{"compound": "Fe4AlSi3", "space_group": "R3, No. 146", "method": "r²SCAN", "mass per unit volume [g/cm^3]": 6.11, "ΔE vs. competing phases [meV/atom]": 39, "cohesive energy per atom [eV per atom]": 4.79, "density of states at the Fermi energy [per eV per atom]": 0.58}
{"compound": "LiAgF6", "space_group": "R-3, No. 148", "method": "r²SCAN+rVV10", "mass per unit volume [g/cm^3]": 4.17, "ΔE vs. competing phases [meV/atom]": -17, "cohesive energy per atom [eV per atom]": 2.74}
{"compound": "Ca2Ni5O12", "space_group": "P-1, No. 2", "method": "r²SCAN+U", "mass per unit volume [g/cm^3]": 4.41, "ΔE vs. competing phases [meV/atom]": 73}
{"compound": "BiCu2SbSe4", "space_group": "Pmn21, No. 31", "method": "r²SCAN+D4", "mass per unit volume [g/cm^3]": 6.67, "ΔE vs. competing phases [meV/atom]": 13}